First-principles data

Ta2Mo2CN3 (C2/m) by DFT-PBEsol => electronic density of states near the Fermi level (within about 0.2 eV) 0.221 states/eV per atom
TiWC (P3m1, no. 156) by DFT-PBEsol => electronic density of states near the Fermi level (within about 0.2 eV) 0.342 states/eV per atom, mean Fermi speed 2.185 10⁵ m/s
InP3 (R-3m, no. 166), at a pressure of 2 GPa by PBEsol+D3(BJ) => electronic density of states near the Fermi level (within about 0.2 eV) 0.131 states/eV per atom
In2B2N3P (P3m1, no. 156) by r2SCAN+D3(BJ) => electronic density of states near the Fermi level (within about 0.2 eV) 0.244 states/eV per atom